formula, symmetry, theory, result
Ba5In5Si, "P-6m2, no. 187", r²SCAN, spectral position of the reflectivity minimum 480 nm; dip reflectivity R_dip 49 %
BiMg2O2(PO4), Cmcm, r²SCAN + spin-orbit coupling, SOC-induced valence-band spin splitting 0.00 meV; k-linear spin-splitting coefficient of the valence band 0.00 eV Å; conduction-band spin splitting 0.00 meV; spin-splitting parameter α of the conduction band 0.00 eV Å
Tl(H2S)(SH), "P-1, no. 2", r²SCAN+rVV10, calculated E_g^dir 2.54 eV; calculated band gap in the presence of spin-orbit coupling 2.34 eV
Np2O4F, "C2/m, no. 12", r²SCAN+U, cell volume per atom 13.6 Å3/atom
Y3Mg3PtGe2, P-62m, r²SCAN, G 55.3 GPa; Young's modulus E 135 GPa; Poisson's ratio ν 0.22; density ρ 5.80 g/cm^3; bulk modulus 79.3 GPa; universal anisotropy index (5G_V/G_R + K_V/K_R − 6) 0.37
Pt3GaB, "R32, no. 155", r²SCAN, CIE 1976 lightness 81; color coordinate a* -1; CIE b* 7; metric chroma C*_ab 7
BaPt3AuGa, "P-6m2, no. 187", r²SCAN, real part of the dielectric function at 633 nm -4.5; ε_2 at 633 nm 19
HfNbGa2, "Amm2, no. 38", r²SCAN, optical absorption per unit volume of a small spherical particle in water between 400 and 700 nm 14 μm²/μm³; optical absorption per unit volume of a small spherical particle in water between 700 and 1350 nm 5.6 μm²/μm³